DFT results

trigonal InAl2As2Bi (P3m1, No. 156) by r²SCAN → ρ 5.313 g/cc, nearest-neighbor distance averaged over all atoms 2.569 Å, cell length a 4.237 Å, lattice parameter c 10.61 Å, mean Bi–neighbor distance (4 nearest neighbors) 2.771 Å
Hg2PbGeO6 (R-3), 1 + 1 superlattice by GGA-PBEsol → ρ 10.45 g/cc, nearest-neighbor distance averaged over all atoms 2.008 Å, cell length a 5.573 Å, lattice parameter c 13.77 Å, mean Pb–neighbor distance (6 nearest neighbors) 2.199 Å, mean Ge–neighbor distance (6 nearest neighbors) 1.924 Å
monoclinic Co2PtIrSi4 (Pm, No. 6), 2/2 superlattice by GGA-PBE → ρ 9.659 g/cc, nearest-neighbor distance averaged over all atoms 2.310 Å, cell length a 6.063 Å, cell length b 3.260 Å, lattice parameter c 10.74 Å, lattice parameter β (conventional cell) 90.04 °
rhombohedral AlScBi2O6 (R3, No. 146), 1/1 superlattice by GGA-PBEsol → ρ 7.947 g/cc, nearest-neighbor distance averaged over all atoms 2.019 Å, cell length a 5.543 Å, lattice parameter c 13.80 Å, mean Al–neighbor distance (6 nearest neighbors) 1.931 Å, mean Sc–neighbor distance (6 nearest neighbors) 2.099 Å
tetragonal ordered InNa0.5Li0.5O (P4/mmm, No. 123), 1/1 superlattice by GGA-PBE → ρ 5.108 g/cc, nearest-neighbor distance averaged over all atoms 2.257 Å, cell length a 3.245 Å, lattice parameter c 9.004 Å, mean Li–neighbor distance (4 nearest neighbors) 2.294 Å, mean Na–neighbor distance (4 nearest neighbors) 2.294 Å
tetragonal ordered CsSnI0.5Br0.5Cl2 (P4/mmm, No. 123), 1/1 superlattice by GGA-PBE → ρ 3.648 g/cc, nearest-neighbor distance averaged over all atoms 3.094 Å, cell length a 5.618 Å, lattice parameter c 12.29 Å, mean Br–neighbor distance (2 nearest neighbors) 2.936 Å, mean I–neighbor distance (2 nearest neighbors) 3.208 Å
cubic ordered SrTe0.25Se0.75 (Pm-3m, No. 221) by GGA-PBE → ρ 4.497 g/cc, nearest-neighbor distance averaged over all atoms 3.208 Å, cell length a 6.415 Å, mean Sr–neighbor distance (6 nearest neighbors) 3.208 Å
trigonal Mo2WNbC2Si2 (P3m1, No. 156), 1/1 superlattice by r²SCAN → ρ 8.845 g/cc, nearest-neighbor distance averaged over all atoms 2.300 Å, cell length a 2.996 Å, lattice parameter c 13.25 Å, mean W–neighbor distance (3 nearest neighbors) 2.225 Å, mean Nb–neighbor distance (3 nearest neighbors) 2.264 Å
tetragonal PbZrBa2O6 (P4/mmm, No. 123), 2/2 superlattice by GGA-PBE → ρ 7.057 g/cc, nearest-neighbor distance averaged over all atoms 2.305 Å, cell length a 4.287 Å, lattice parameter c 17.14 Å, mean Zr–neighbor distance (6 nearest neighbors) 2.125 Å, mean Pb–neighbor distance (6 nearest neighbors) 2.161 Å
hexagonal TlYAuAgO4 (P-6m2, No. 187), 2/2 superlattice by GGA-PBEsol → ρ 8.483 g/cc, nearest-neighbor distance averaged over all atoms 2.084 Å, cell length a 3.483 Å, lattice parameter c 24.67 Å, mean Y–neighbor distance (6 nearest neighbors) 2.256 Å, mean Tl–neighbor distance (6 nearest neighbors) 2.293 Å
tetragonal NbTaSrLi2O7 (I4mm, No. 107), 1/1 superlattice by GGA-PBEsol → ρ 5.744 g/cc, nearest-neighbor distance averaged over all atoms 2.028 Å, cell length a 3.947 Å, lattice parameter c 18.09 Å, mean Nb–neighbor distance (6 nearest neighbors) 1.982 Å, mean Ta–neighbor distance (6 nearest neighbors) 1.982 Å
rhombohedral CdPb3S4 (R-3m, No. 166) by GGA-PBEsol → ρ 7.428 g/cc, nearest-neighbor distance averaged over all atoms 2.864 Å, cell length a 4.087 Å, lattice parameter c 39.97 Å, mean S–neighbor distance (6 nearest neighbors) 2.891 Å